Computed values

1. rutile MgF$_2$ [P4$_2$/mnm, tetragonal], -2% biaxial strain parallel to (001): r2SCAN lowest optical phonon at the zone centre (negative if imaginary) 61.01 cm⁻¹
2. In6N5As [P31m]: PBEsol lowest optical phonon at the zone centre (negative if imaginary) 70.07 cm⁻¹
3. AlZrSc$_5$Sn [Amm2, orthorhombic]: MACE-MPA-0 (machine-learned potential) lowest optical phonon at the zone centre (negative if imaginary) 100.0 cm⁻¹
4. Ga$_2$Al$_4$P$_3$As$_3$ [P3m1, trigonal]: MACE-MPA-0 (machine-learned potential) lowest optical phonon at the zone centre (negative if imaginary) 45.16 cm⁻¹
5. Ca$_4$Mn$_4$P$_4$CN$_3$ [I4mm, tetragonal]: PBEsol lowest optical phonon at the zone centre (negative if imaginary) 148.4 cm⁻¹
6. URhGa$_5$ [P4/mmm, tetragonal], uniaxial strain ε = +2.4% along [100]: r2SCAN lowest optical phonon at the zone centre (negative if imaginary) 94.46 cm⁻¹
7. SrAuS2 [R-3m]: MACE-MPA-0 (machine-learned potential) lowest optical phonon at the zone centre (negative if imaginary) 74.39 cm⁻¹
8. La$_3$RuPb [Pm$\bar{3}$m, cubic]: PET-OMAD-S (machine-learned potential) lowest optical phonon at the zone centre (negative if imaginary) -49.38 cm⁻¹